compound	space group	functional	result
MgZnNiTi3O9	P3	r2SCAN+U	single-crystal elastic constant C11 347 GPa; single-crystal elastic constant C12 163 GPa; single-crystal elastic constant C13 110 GPa; single-crystal elastic constant C33 281 GPa; single-crystal elastic constant C44 66.8 GPa; single-crystal elastic constant C14 -14.9 GPa
Cr7TiO12	P1	r2SCAN+U	single-crystal elastic constant C45 2.1 GPa; single-crystal elastic constant C46 1.0 GPa; single-crystal elastic constant C56 -9.8 GPa